Computed values

formula  case  theory  remark  result
reaction Ti(C6H6)2* → Ti(cyclo[CCHCHCHCHCH])(C6H6)* + H* on Si-terminated C54-TiSi2(111) precovered with 13.2 H per nm²  1.82 nm² cell  harmonic transition-state theory on r2SCAN+rVV10//rev-vdW-DF2  the same calculation in rev-vdW-DF2 missed its lab check on clean surfaces' barriers; the layer has a lower arrangement that the search missed; the surface itself rearranges; counts from the reactant's rearranged layer; the search may have missed a lower arrangement of the layer; may include a further rebuilding of the surface; any barrier to entering the layer is left out; may be too fast, as any rise to the separated fragments isn't counted  log10 of the reaction probability per collision from the gas (300 °C, if the layer doesn't block it) -5.7
amorphous indium zinc oxide with an atomic In:Zn ratio of 5:1  O atom (bonded to 3 In and 1 Zn; to 4 In without the defect; 3.18 Å from the defect) at interstitial H (charge -1; as H on metal; nearest metals In at 1.9 Å, In at 1.9 Å, In at 3.2 Å, In at 3.2 Å and In at 3.5 Å)  DFT-r2SCAN  not checked against measurements; a learned potential made the glass; usually not the lowest form at this charge; includes a lasting rearrangement of the glass; without the cell's charged background, about 0.2 eV higher per unit of positive charge; with the core hole its sign may differ  initial-state O 1s binding-energy shift (relative to its element's mean in the defect-free film) -0.23 eV; initial-state O 1s binding-energy shift (relative to the same atom without the defect) -0.25 eV
C at the Σ9 symmetric tilt GB in fcc Rh with boundary plane (114) and tilt axis [1-10]  interstitial, 0.82 solute atoms per nm²  LAK + Landauer transport  the same calculation in r2SCAN missed its lab check on pure metals' clean boundaries; may not be converged  specific resistance added to the clean boundary's 0.025 fΩ m²; specific resistance 0.424 fΩ m²; mean electron reflection probability 50.4 %; Landauer conductance per area 1.187 ×10¹⁵ S/m²
a bilayer of WSSe (Se-W-S from the bottom) on WSSe (S-W-Se from the bottom) in AbA BcB stacking  at +2% biaxial strain, sites lettered from the bottom, anions in capitals  optB86b-vdW  not checked against measurements  valence band maximum relative to the vacuum above -5.732 eV; conduction band minimum relative to the vacuum above -4.555 eV
gaseous Ge(dmae)2  name: bis(2-dimethylaminoethoxo)germanium  ωB97M-V//ωB97X-D3(BJ)  -  root-mean-square radius of the orbital emptied by vertical ionization 2.2 Å
polar orthorhombic (Pca21) HfO2 with N on 3.12% of the anion sites and compensating vacancies on 1.56% of the O sites  (001) film at -2% biaxial strain, Hf32O61N2 cell, single domain, axis 1 the long one and 3 along the polarization as counted from fluorite  DFT-PBEsol  not checked against measurements  piezoelectric constant e33 -0.49 C/m²; piezoelectric constant e31 -0.71 C/m²; piezoelectric constant e32 -1.28 C/m²; piezoelectric constant e15 0.02 C/m²; piezoelectric constant e24 0.79 C/m²
hydroxylated monoclinic HfO2(-111), with 2.3 terminal OH and 2.3 bridging OH per nm², after adding 3.1 HF per nm²  one impact of a neutral 25 eV Ar atom, incident along the normal, on a line that passes 0.31 Å from Hf 2.1 Å below the top and 1.68 Å from O 1.6 Å below the top, slab at 0 K  r2SCAN molecular dynamics  not checked against measurements; one trajectory, not a mean  kinetic energy of the reflected Ar 11.85 eV; share of its energy that the reflected Ar keeps 47.4 %; exit angle of the reflected Ar (from the normal) 17 degrees; scattering angle of the reflected Ar (from its incident direction) 163 degrees
α-cristobalite SiO2(101) with 4.9 F per nm²  ligand transfer F* + CCl4 → Cl* + CFCl3, which hands Cl to a top Si atom (originally bonded to 3 O and 1 F), 1.63 nm² cell  r2SCAN+rVV10  the saddle may be that of another motion  zero-point correction to the activation barrier (from the adsorbed state) -0.01 eV; zero-point correction to the transition-state energy (relative to the separated reactants) 0.00 eV
otherwise pristine InP(001)-2×4 in the mixed-dimer model  reaction C(CH3)3* → H* + CH2C(CH3)2(g) (β-hydride elimination; the group's β H atom goes to a surface P atom that is bonded to its site) at the two atoms of one dimer (In-C(CH3)3 and bare P), 2.77 nm² cell  transition-state theory on RPBE//r2SCAN+rVV10  not checked against measurements  log10 of the rate constant of crossing the barrier in s⁻¹ (400 °C) 5.0; log10 of the rate constant of crossing the barrier in s⁻¹ (550 °C) 6.4; log10 of the rate constant of crossing the barrier in s⁻¹ (700 °C) 7.5
non-crystalline Ga2O3  Ga atom (bonded to 4 O; 3.06 Å from the defect) at interstitial H (charge +1; as a hydroxyl; nearest metals Ga at 2.4 Å, Ga at 2.5 Å, Ga at 2.8 Å, Ga at 3.0 Å and Ga at 3.1 Å)  LAK on r2SCAN geometries  such values missed their lab check; a learned potential made the glass; includes a lasting rearrangement of the glass  quadrupole coupling C_Q of ⁷¹Ga -13.4 MHz
(001)-oriented polar orthorhombic HfO2 (space group Pca2_1) between short-circuited titanium-terminated TiC(111) electrodes  8 cation planes thick, rock-salt TiC strained to fit the film, abrupt single-domain model, polarization counted from cubic fluorite  PBEsol on r2SCAN+rVV10 geometries  not checked against measurements; the film became distorted at an interface  out-of-plane electric field in the film (negative if it opposes the polarization) -2.5 MV/cm
bilayer heterojunction with a ZrSe2 top layer and a polar CuBiP2Se6 bottom layer  √3×√3 on 1×1 cells, rotated by 30°, the polar layer strained to fit, the polar layer's dipole away from ZrSe2, which lies on its side without the Cu  optB86b-vdW  not checked against measurements  valence band offset (ZrSe2's edge minus the polar layer's) 0.306 eV; valence band edge of ZrSe2 relative to the vacuum below the polar layer -5.266 eV; conduction band offset (ZrSe2's edge minus the polar layer's) -0.511 eV; conduction band edge of ZrSe2 relative to the vacuum below the polar layer -4.831 eV